lithium cadmium borate (LiCdBO$_3$) (P-1), (001) surface, 11.0 Å film by r2SCAN meta-GGA => electron affinity (EA) 2.98 eV
SrH$_2$PbO$_2$Br$_2$ (Cm), $\mathrm{N_{O}}$ (2-fold site), 1 in 16 by PBEsol+D3 => net spin magnetization integrated over the cell 1 μ_B, largest atomic spin magnetic moment 0.631 μ_B
ZrOTe (P4/nmm), $\mathrm{Sb_{Te}}$, 1 in 8 by r²SCAN+D3(BJ) => energy of substitution 1.55 eV
wurtzite indium(III) arsenide, $\mathrm{Si_{As}}$, 12.5% Si by WC => calculated energy gap between occupied and unoccupied states 0.000 eV
Rb$_2$ZrBr$_6$ (Fm-3m), (111) surface, 18.4 Å film by GW (G₀W₀@r²SCAN) => calculated band gap 5.54 eV
Ba$_2$CoN$_2$ (C2/m) by r2SCAN meta-GGA => formation energy -0.53 eV/atom
AsTe$_2$ (C2/m) by r²SCAN+D3(BJ) (remark: doubtful: it includes the strain energy of another functional's geometry) => formation energy 0.06 eV/atom
CuRhF$_6$ (P-31c) by HSE06 hybrid DFT => calculated width of the largest electronic gap close to E$_F$ 1.099 eV, calculated energy gap between occupied and unoccupied states 1.099 eV, largest atomic spin magnetic moment 1.177 μ_B
fluorite-type PtSn$_2$, $\mathrm{Y_{Pt}}$, 1 in 8 by DFT (PBEsol) => energy of substitution 2.00 eV
CuZnCr4S8 (F222), neutral Cu-on-S antisite (next to 3 Cr and 1 Cu), 28-atom cell, from the pure elements by HSE06 hybrid DFT (remark: doubtful: it includes the strain energy of another functional's geometry) => defect formation enthalpy ΔH$_f$ 2.35 eV
RhPt (R-3m), (10-11) surface, 4.7 Å film by HSE06 hybrid DFT => vacuum work function 5.46 eV
CoPtNi3Al3 (P4mm) by BEEF-vdW => density of states N(E) averaged over approximately E$_F$ ± 0.2 eV 0.568 states/eV per atom
Hf5Sn3 (P63/mcm), Sc substituting for Hf (8-fold site), 1 in 20 by PET-OMat-S (machine-learned potential) => energy of substitution -0.30 eV
Cr3Si-type Mo$_3$Al, $\mathrm{Cr_{Mo}}$, 1 in 24 by SevenNet-l3i5 (machine-learned potential) => energy of substitution 0.38 eV
Ba$_4$CaNb$_3$O$_{12}$ (Im-3m) by r2SCAN meta-GGA => a 8.331 angstrom
Ir8Pt (I4/mmm) by r²SCAN+SOC => density of states N(E) averaged over approximately E$_F$ ± 0.2 eV 0.976 states/eV per atom
HgGa$_2$Po$_4$ (I-42m), (101) surface, 11.0 Å film by r2SCAN meta-GGA => ionization potential 4.96 eV
Zr$_4$CuP (P4/mcc), neutral $\mathrm{Vac_{Cu}}$, 24-atom cell by r2SCAN meta-GGA => average outward displacement of the defect's nearest neighbors 0.011 angstrom, largest displacement of a host atom 0.098 angstrom
Sr$_2$OTe (P4/nmm), neutral $\mathrm{Vac_{Sr}}$ (10-fold site), 32-atom cell by HSE06 hybrid DFT => calculated width of the largest electronic gap close to E$_F$ 1.763 eV, calculated energy gap between occupied and unoccupied states 1.763 eV
Ti$_4$Mo$_3$ (Cm), (010) surface, 7.9 Å film by DFT (PBEsol) => density of states N(E) averaged over approximately E$_F$ ± 0.2 eV 1.237 states/eV per atom
InAl$_3$As$_3$Sb (P3m1), (11-20) surface, 10.4 Å film by r²SCAN+rVV10+SOC (remark: doubtful: it includes the strain energy of another functional's geometry) => surface energy σ 0.69 J/m^2
Ru$_2$Co$_2$CuAl$_5$ (P4/mmm) by r2SCAN meta-GGA => density of states N(E) averaged over approximately E$_F$ ± 0.4 eV 0.383 states/eV per atom
HfZr$_3$WC$_5$ (R3m), $\mathrm{Ta_{Hf}}$, 1 in 4 by r2SCAN meta-GGA => a 3.265 angstrom, unit-cell parameter c 39.88 angstrom, doped-site bond distance d$_{avg}$, averaged over the 6 nearest neighbours 2.254 angstrom, volumetric strain based on volume per atom -0.282 %
AgSbO$_2$ (P2$_1$/m) by DFT (PBEsol) => electron effective mass m* 0.59 m0